First-principles data

HfO4Si [I4_1/amd], nearest-neighbor Si_Hf–N_O pair, charge -2, spin 1/2, about C1 symmetry, nucleus: O with 1 Si at 1.60 Å and 1 Hf at 2.01 Å, 2.55 Å from the atom with the most spin | HSE06 | net p spin on the atom (in its PAW sphere): 0.014 electrons
corundum (Al2O3), nearest-neighbor Zr_Al–Y_Al pair, charge -1, spin 1, about C1 symmetry, nucleus: O with 3 Al at 1.82 to 2.06 Å and 1 Y at 2.23 Å, 3.34 Å from the atom with the most spin | HSE06 | net p spin on the atom (in its PAW sphere): 0.010 electrons